First-principles data

According to PBEsol+DMFT, a 2D form of Cl₂CoO₈ (space group R-3) (number of layers: 1) has a largest long-lived d-shell local moment in the paramagnetic state of 2.862 μB and a maximum instantaneous local moment of a d shell of 2.889 μB.
At the PBEsol+DMFT level, Al₅CoCu₂Ru₂ (space group P4mm) shows a largest long-lived d-shell local moment in the paramagnetic state of 0.213 μB and a maximum instantaneous local moment of a d shell of 1.373 μB.